First-principles data

Q: What does ωB97M-V/SMD//B3LYP-D4 give for the intermediate in the aqueous oxidation of the Si-Si bond of SiH3-SiH3 (a cluster model of silicon) by H2O2 (4 further explicit waters, etchant at 1 mol/L, multistep oxidation; at this point: with the bond whole)?
A: The Wiberg bond index (WBI) for the Si-Si bond to the departing group is 0.99, the IAO partial charge of the central Si is 0.34 e and the IAO atomic charge on the departing Si atom is 0.48 e.

Task: estimate the ωB97M-V/SMD//B3LYP-D4 result for the second transition state in the aqueous cleavage of the Si-Si bond of Si(SiH3)F2-SiH3 (a cluster model of silicon) by HF2⁻ (no further explicit waters, etchant at 1 mol/L, associative path; at this point: Si-Si breaks and H transfer).
Answer: Wiberg bond index (WBI) for the Si-Si bond to the departing group 0.41, IAO partial charge of the central Si 1.51 e and IAO atomic charge on the departing Si atom -0.09 e

Q: What does ωB97M-V/SMD//B3LYP-D4 give for the first intermediate in the aqueous cleavage of the Si-Si bond of Si(OH)3-Si(GeH3)3 (a cluster model of SiGe) by F⁻ (3 further explicit waters, etchant at 1 mol/L, associative path; at this point: adduct)?
A: The Wiberg bond index (WBI) for the Si-Si bond to the departing group is 0.82, the IAO partial charge of the central Si is 1.61 e, the IAO atomic charge on the departing Si atom is -0.15 e and the Wiberg bond index of the newly formed Si–F bond is 0.40.

Task: estimate the ωB97M-V/SMD//B3LYP-D4 result for TS2, oxidation of Si-Si by H2O2 in water, cluster SiH(SiH3)2-SiH3 (silicon model) (4 further explicit waters, etchant at 1 mol/L, multistep oxidation; at this point: Si-O forms, Si-Si breaks, O-O breaks and 2 H transfers).
Answer: Wiberg bond index (WBI) for the Si-Si bond to the departing group 0.69, IAO partial charge of the central Si -0.02 e, IAO atomic charge on the departing Si atom 0.66 e and Wiberg index of the developing Si···O bond 0.17